DFT results

compound	symmetry	case	method	result
Co3Mn2VB3	Pmma	-	r2SCAN	mean atomic volume 9 Å³ per atom
Mn4CoGe	P42/mmc	-	r2SCAN	E_form -0.2 eV/atom
NbCrGe	P-62m	double counting: fixed, bands: pbesol, kelvin: 600	PBEsol+DMFT at 600 K with a fixed double counting	magnetic-ion contribution to the states at the poorer edge of the DMFT gap (0 if there is no gap or a wide band sets it) 0.00 %
Zr2ScSiP2S12Cl	P-1	-	r2SCAN+rVV10	E_form -1.1 eV/atom